Computed values

According to r2SCAN+SOC, La replacing Y in InRh₂Y₂ (space group C2/m) (1-in-12 replacement) has a density of states N(E) averaged over approximately E_F ± 0.4 eV of 0.613 states/eV per atom.

According to DFT (PBEsol), Sn replacing As in UAsSb (space group P4/nmm) (1-in-8 replacement) has a density of states N(E) averaged over approximately E_F ± 0.4 eV of 1.995 states/eV per atom, a near-E_F spin polarization of 2.53 %, a net spin magnetization integrated over the cell of 0.650 Bohr magnetons and a maximum local spin moment of 1.675 Bohr magnetons.

According to DFT (PBEsol), D019 Co₃Mo has a density of states N(E) averaged over approximately E_F ± 0.4 eV of 0.907 states/eV per atom, a near-E_F spin polarization of -1.31 % and a maximum local spin moment of 0.321 Bohr magnetons.

At the DFT (r2SCAN) level, Cd replacing Cu (site 1 of 2) in Cu₃NiO₆ (space group Cmmm) (1-in-9 replacement) shows a density of states N(E) averaged over approximately E_F ± 0.4 eV of 0.343 states/eV per atom, a near-E_F spin polarization of -14.85 %, a net spin magnetization integrated over the cell of 10.07 Bohr magnetons and a maximum local spin moment of 0.968 Bohr magnetons.

According to DFT (r2SCAN), GaRhZr (space group Amm2) has a density of states N(E) averaged over approximately E_F ± 0.4 eV of 0.653 states/eV per atom.

At the DFT (PBEsol) level, a neutral In-site vacancy in a sheet of InSb₂Te₄ (28-atom supercell) shows a density of states N(E) averaged over approximately E_F ± 0.4 eV of 0.306 states/eV per atom.

At the r2SCAN+rVV10 level, Ni₃IrSe₈ (space group P-3m1) shows a density of states N(E) averaged over approximately E_F ± 0.4 eV of 0.395 states/eV per atom.

According to DFT (r2SCAN), RuMnScSi₂ (space group I-4m2) has a density of states N(E) averaged over approximately E_F ± 0.4 eV of 0.363 states/eV per atom, a near-E_F spin polarization of 14.94 % and a maximum local spin moment of 3.046 Bohr magnetons.